Calculations on an In atom (neighbours O at 2.05, 2.11, 2.15, 2.17 and 2.20 Å; nearest metal Zn at 3.01 Å; 2.26 Å from the defect) at an O vacancy (charge +2; the missing O was bonded to 2 In, 1 Ga and 1 Zn; nearest metals In at 2.3 Å, In at 2.3 Å, Zn at 2.5 Å, Ga at 2.9 Å and Ga at 3.2 Å) in amorphous InGaZnO₄ with r²SCAN (remark: not checked against measurements; a learned potential made the glass; without the cell's charged background, about 0.2 eV higher per unit of positive charge; with the core hole its sign may differ) yield a ΔEB(In 1s, initial state) with respect to the pristine-film In average of 0.51 eV and an In 1s BE shift (initial state only, same atom, defective minus pristine) of 0.63 eV.
With r²SCAN, we obtain for an In atom (bonded to 5 O; to 6 O without the defect; 3.34 Å from the defect) at an O vacancy holding one H (charge -1; as H on metal; the missing O was bonded to 3 In and 1 Ga; nearest metals In at 1.8 Å, In at 2.4 Å, Ga at 2.6 Å, In at 3.5 Å and In at 3.6 Å) in amorphous In-Ga-Zn-O (In:Ga:Zn = 2:1:1) (remark: not checked against measurements; a learned potential made the glass; it may ionize in a larger cell; metals trap two of the electrons, and in HSE06 such forms are almost never as stable as charge +1; includes a lasting rearrangement of the glass; without the cell's charged background, about 0.2 eV higher per unit of positive charge; with the core hole its sign may differ) a ΔEB(In 1s, initial state) with respect to the pristine-film In average of -0.07 eV and an In 1s BE shift (initial state only, same atom, defective minus pristine) of 0.18 eV.
With r²SCAN, we obtain for an In atom (bonded to 6 O; 3.16 Å from the defect) at interstitial H (charge +1; as a hydroxyl; nearest metals In at 2.6 Å, Zn at 2.6 Å, In at 2.7 Å, In at 3.1 Å and In at 3.2 Å) in a-InZnO (In:Zn = 2:1) (remark: not checked against measurements; a learned potential made the glass; includes a lasting rearrangement of the glass; without the cell's charged background, about 0.2 eV higher per unit of positive charge; with the core hole its sign may differ) a ΔEB(In 1s, initial state) with respect to the pristine-film In average of 0.13 eV and an In 1s BE shift (initial state only, same atom, defective minus pristine) of 0.26 eV.
Calculations on an In atom (bonded to 5 O; 3.84 Å from the defect) at an O vacancy (charge +2; the missing O was bonded to 3 In and 1 Zn; nearest metals In at 2.1 Å, Zn at 2.5 Å, In at 2.6 Å, In at 2.6 Å and In at 3.5 Å) in a-InZnO (In:Zn = 1:1) with r²SCAN (remark: not checked against measurements; a learned potential made the glass; includes a lasting rearrangement of the glass; without the cell's charged background, about 0.2 eV higher per unit of positive charge; with the core hole its sign may differ) yield a ΔEB(In 1s, initial state) with respect to the pristine-film In average of -0.06 eV and an In 1s BE shift (initial state only, same atom, defective minus pristine) of -0.18 eV.